According to PBEsol, CsKTe (R-3m) has an energy of formation of -1.01 eV/atom.

According to PBEsol, ZrSn<sub>2</sub> (I4/mcm) has an energy of formation of -0.32 eV/atom.

At the PET-OMat-S (machine-learned potential) level, HfV<sub>2</sub>In<sub>4</sub> (I4/mmm) shows an energy of formation of 0.15 eV/atom.

At the WC level, Ag<sub>2</sub>Cu (P4/nmm) shows an energy of formation of 0.05 eV/atom.

According to PET-OMAD-S (machine-learned potential), Ta3GaC (Cmcm) has an energy of formation of -0.55 eV/atom.

According to optB88-vdW, Hf<sub>6</sub>TeSe<sub>3</sub> (Amm2) (remark: doubtful: it includes the strain energy of another functional's geometry) has an energy of formation of -0.88 eV/atom.

At the PBEsol level, LiScIrAs (F-43m) shows an energy of formation of -0.76 eV/atom.

According to r2SCAN, MgTi<sub>4</sub>InN<sub>2</sub> (P-6m2) has an energy of formation of -1.12 eV/atom.